Calculated properties

crystal, symmetry, case, experiment, functional, result
AgLuPbS3, Cmc2_1, -, -, HSE, calculated band gap 2.2 eV
Na3Se4V, P-42_1c, -, -, GGA-PBE, volume 26 Å³/atom
CuLaOS, P4/nmm, -, "band gap = 3.14 eV (tetragonal, direct)", HSE, calculated band gap 2.9 eV
LiY3As2Se2, R-3m, -, -, HSE, volume 24 Å³/atom
Li2BeB2O5, C2221, -, -, HSE, calculated least direct gap 9.16 eV
C2KN3, Cm, -, -, r²SCAN+rVV10, formation energy -0.3 eV/atom
α-AlNaO2, -, -, -, r²SCAN+rVV10, shear modulus 110 GPa; Young's modulus 267 GPa
AgClO4Pb4, P4/n, -, -, HSE, calculated least direct gap 3.42 eV
CHf2N, I4_1/amd, -, -, r²SCAN, volume 12 Å³/atom
Au3Ba4CsSb2, R3m, -, -, HSE, calculated band gap 0.6 eV
Bi4PbRbTi3, P6/mmm, spin-unpolarized, -, r²SCAN, bulk modulus 26 GPa
RhTeY, F-43m, -, -, r²SCAN, shear modulus 49 GPa; Young's modulus 127 GPa
F6KMnNi, Imma, -, -, r²SCAN+U, calculated least direct gap 1.78 eV
BF5HNa, Cc, -, -, r²SCAN, density 2.30 g/cm³; energy above competing phases 30 meV/atom; cohesive energy 4.52 eV/atom
LiN4Ta3, Pmma, -, -, r²SCAN, calculated band gap 0.0 eV
Cr2MnS4, Imma, -, -, r²SCAN, calculated band gap 0.0 eV
BiLuO6Ra2, Fm-3m, -, -, r²SCAN, volume 16 Å³/atom
AsAuMg, P6_3mc, -, -, r²SCAN, density 8.40 g/cm³; energy above competing phases 103 meV/atom; cohesive energy 3.05 eV/atom; states at Fermi level 0.13 per eV per atom
GeHgS4Zn, I-4, -, -, HSE, net magnetic moment 0.0 μB/atom
As3FeO6, R3c, -, -, r²SCAN+U, density 4.29 g/cm³
FeGa2Hf6, P-62m, spin-unpolarized, -, r²SCAN, volume 19 Å³/atom
Ce2Ti2Sn2N, I4/mmm, -, -, GGA-PBE, density 6.90 g/cm³; energy above competing phases 59 meV/atom; cohesive energy 5.27 eV/atom; states at Fermi level 2.14 per eV per atom
Ra(N3)2, C2/c, -, -, HSE, calculated band gap 4.5 eV
BaCo2P4, I4/mmm, spin-unpolarized, -, r²SCAN, density 5.25 g/cm³; cohesive energy 4.25 eV/atom; states at Fermi level 0.61 per eV per atom